{"formula": "Al(N(CH₃)₂)3* + IrCl(CO)₃* → Al(N(CH₃)₂)3Cl* + Ir(CO)₃* on the Al/Ir-terminated IrAl(110) surface", "xc": "harmonic transition-state theory on r2SCAN+rVV10//rev-vdW-DF2", "remark": "the same calculation in rev-vdW-DF2 missed its lab check on barriers; a much lower path may exist", "log10(k_f/s⁻¹) at 200 °C, per site at unit coverages": -1.9, "log10(k_f/s⁻¹) at 300 °C, per site at unit coverages": 0.4, "log10(k_f/s⁻¹) at 400 °C, per site at unit coverages": 2.0, "log10 of the site-normalized backward rate constant in s⁻¹ at unit coverages, 300 °C": -2.8}